compound & space group & functional & result \\
\hline
TeSe2 & C2/m & r2SCAN+rVV10 & density 5.64 g/cm³; energy above competing phases 23 meV/atom; cohesive energy 2.63 eV/atom \\
LiCa2OsO6 & P21/c & r2SCAN meta-GGA & density 5.45 g/cm³; energy above competing phases -43 meV/atom; cohesive energy 5.32 eV/atom; states at Fermi level 0.26 per eV per atom \\